Formula & System & Theory & Remark & Result \\
\hline
TiN(001)/a-HfO2/TiN(001) (+5.2 O/nm²) & Hf atom (bonded to 6 O at 2.06 to 2.33 Å and 1 N at 2.44 Å; 3.4 Å from the defect's centre; 3.4 Å into the amorphous HfO2 from the electrode's outer plane) at C on O's site (in the electrode's outer plane) in a stack & r2SCAN ΔSCF & atoms' shifts narrowly missed their lab check; one small model of the interface; the stack has a lower, rebuilt form; includes a wider rearrangement of the stack; atoms move off their sites; the oxide's binding energies are probably too high & difference of the Hf 4f binding energy from that of gaseous HfF4 (the solid's counted from the Fermi level, and the gas's from the vacuum level) -8.27 eV \\
monoclinic-phase HfO2(001) capacitor with TaC(001) electrodes & Hf atom (bonded to 6 O at 1.98 to 2.17 Å; 3.4 Å into the monoclinic HfO2(001) from the electrode's outer plane) in a stack & r2SCAN ΔSCF & atoms' shifts narrowly missed their lab check; one small model of the interface; a final state screened by an electron from the metal, up to 1 eV under the poorly screened one; the oxide's binding energies are probably too high & difference of the Hf 4f binding energy from that of gaseous HfF4 (the solid's counted from the Fermi level, and the gas's from the vacuum level) -8.41 eV \\
In-terminated InP(001) capped with HfO2 & mean line of the regular Hf atoms inside the amorphous HfO2 in a stack & PBEsol ΔSCF on HSE06 geometries & one small model of the interface & difference of the Hf 4f binding energy from that of gaseous HfF4 (the solid's counted from the valence band maximum of InP, and the gas's from the vacuum level) -9.41 eV \\
Si(001)–HfO2 interface & mean line of the regular Hf atoms inside the amorphous HfO2 in a stack & HSE06 ΔSCF & one small model of the interface & difference of the Hf 4f binding energy from that of gaseous HfF4 (the solid's counted from the valence band maximum of Si, and the gas's from the vacuum level) -9.03 eV \\
amorphous HfO2 between Pt(111) electrodes & Hf atom (bonded to 7 O at 2.06 to 2.76 Å; 4.0 Å into the amorphous HfO2 from the electrode's outer plane) in a stack & r2SCAN ΔSCF & atoms' shifts narrowly missed their lab check; one small model of the interface; the stack has a lower, rebuilt form; the oxide's binding energies are probably too high & difference of the Hf 4f binding energy from that of gaseous HfF4 (the solid's counted from the Fermi level, and the gas's from the vacuum level) -9.29 eV \\
W(001)/o-Hf0.5Zr0.5O2/W(001) heterostructure with excess O at an areal density of 6.0 nm⁻² & mean line of the regular Hf atoms 3 to 5.5 Å from the metal in the orthorhombic Hf0.5Zr0.5O2 in a stack & r2SCAN ΔSCF & one small model of the interface; the stack has a lower, rebuilt form; the oxide's binding energies are probably too high & difference of the Hf 4f binding energy from that of gaseous HfF4 (the solid's counted from the Fermi level, and the gas's from the vacuum level) -8.49 eV \\
W(110)–amorphous HfO2–W(110) junction with O added at an areal density of 6.2 nm⁻² & Hf atom (bonded to 6 O at 2.01 to 2.66 Å and 1 W at 2.92 Å; 2.5 Å into the amorphous HfO2 from the electrode's outer plane) in a stack & PBEsol ΔSCF on r2SCAN geometries & atoms' shifts narrowly missed their lab check; one small model of the interface; the stack has a lower, rebuilt form; a final state screened by an electron from the metal, up to 1 eV under the poorly screened one; the oxide's binding energies are probably too high & difference of the Hf 4f binding energy from that of gaseous HfF4 (the solid's counted from the Fermi level, and the gas's from the vacuum level) -8.85 eV \\
monoclinic HfO2(010) between Mo(110) electrodes & Hf atom (bonded to 4 O at 2.02 to 2.12 Å and 2 Mo at 2.96 to 3.32 Å; 2.6 Å into the monoclinic HfO2(010) from the electrode's outer plane) in a stack & r2SCAN ΔSCF & atoms' shifts narrowly missed their lab check; one small model of the interface; a final state screened by an electron from the metal, up to 1 eV under the poorly screened one; the oxide's binding energies are probably too high & difference of the Hf 4f binding energy from that of gaseous HfF4 (the solid's counted from the Fermi level, and the gas's from the vacuum level) -9.49 eV \\